Calculated properties

r2SCAN+D3(BJ)-ATM run on Al2CaSe4 in I422 finished: formation energy per atom = -1.38 eV per atom
PET-OMAD-S (machine-learned potential) run on GaCsS2 in I4/mcm finished: formation energy per atom = -1.00 eV per atom
SevenNet-0 (machine-learned potential) run on Cu3Mg2As in R-3m finished: compression modulus = 95 GPa
r²SCAN run on Ga2CuPt4Y in P4/mmm, on the lattice of YRh4CuGa2 finished: average DOS within approximately ±0.2 eV of the Fermi level = 0.502 states/eV per atom
SevenNet-0 (machine-learned potential) run on GaCoMg in I4mm (remark: doubtful: it relaxed to a cell whose proportions differ from the given one's by over 8%) finished: C44 = 31.01 GPa, isotropic Poisson ratio (VRH) = 0.360, longitudinal sound velocity v_l (polycrystalline) = 4.713 km/s, shear sound speed (polycrystalline) = 2.204 km/s, Debye temperature from elastic constants = 301.2 K
rVV10 run on Ni2PdGe in P4/mmm finished: formation energy per atom = -0.21 eV per atom
PBEsol run on AlInZn3Se6 in R3 finished: cell volume per atom = 24.1 Å³ per atom
PET-MAD-S 1.6 (machine-learned potential) run on HfZrCTe in P63mc finished: compression modulus = 136 GPa
r²SCAN run on Sc2InGaN4 in R-3m finished: cell volume per atom = 11.3 Å³ per atom
r²SCAN run on GaW2Ta in P4/mmm, on the lattice of TaV2Ga finished: electrical resistivity at 300 K = 21.6 μΩ-cm
LDA run on CdMg2C3N6 in C2/m finished: cell volume per atom = 11.2 Å³ per atom
LDA run on Ga2Ti6C in P4/mmm, +1% uniaxial strain along [001] finished: average DOS within approximately ±0.2 eV of the Fermi level = 1.037 states/eV per atom, energy difference ΔE with respect to the unstrained lattice = 0.577 meV atom⁻¹, uniaxial tensile stress (negative in compression) = 1.425 GPa